Q: What does DFT-PBEsol give for the band of the C-H stretch of CH bonded to two C and Ru (4 modes per cell) at the reacting site before the step O-H* + O-Ru(EtCp)* → (O)2Ru* + EtCpH (earlier: Ru(EtCp)(dmpd) binds at O-H and loses dmpd as Hdmpd; dmpd = 2,4-dimethylpentadienyl) on amorphous SiO2 with 4.1 OH per nm² (1.5 nm² cell) (remark: not checked against measurements; one small patch, and a learned potential made the glass; rough, from few k-points)?
A: The in-plane infrared intensity Ix + Iy per cell is 4.7 km/mol.